ZnNi9O10 (space group P-1, #2) / r²SCAN+U / root-mean-square displacement of Zn along one axis at 0 K 0.039 angstrom / root-mean-square displacement of Ni along one axis at 0 K 0.037 angstrom / root-mean-square displacement of O along one axis at 0 K 0.053 angstrom
Sr2TeF2 (space group I4/mmm), electrons / HSE06+SOC / Seebeck coefficient S at T = 900 K and doping concentration 1e+18 cm⁻³ -710 uV/K / Seebeck coefficient S at T = 900 K and doping concentration 1e+19 cm⁻³ -511 uV/K / Seebeck coefficient S at T = 900 K and doping concentration 1e+20 cm⁻³ -314 uV/K / Seebeck coefficient S at T = 900 K and doping concentration 1e+21 cm⁻³ -125 uV/K
AuV2O6 (space group P-1, #2) / r²SCAN+U / vib. free energy (50 K) 71 meV/atom / vib. free energy (100 K) 69 meV/atom / vib. free energy (200 K) 58 meV/atom / vib. free energy (298 K) 41 meV/atom / vib. free energy (600 K) -49 meV/atom / vib. free energy (1000 K) -221 meV/atom
Sc4HfN4 (space group R-3m, #166) / DFT (r2SCAN) / superconducting energy gap 0.061 meV / London penetration depth λ_L 63 nm / SC coherence length (ξ) 1100 nm / electronic specific heat coefficient γ including electron-phonon enhancement 11 mJ/(K² mol of formula units) / N_↑(E_F) + N_↓(E_F) 0.37 per eV per atom / ħΩ_p 3.7 eV